When the reaction Al(acac)* + 2 F* → Al vacancy + AlF2(acac)(g) at a top Al atom (originally bonded to 6 F) on six-coordinate site of α-AlF3(01-12) (cell area 1.92 nm²) is calculated with ωB97M-V//r2SCAN+rVV10 (remark: not checked against measurements), the E_des(etch product) is 5.64 eV.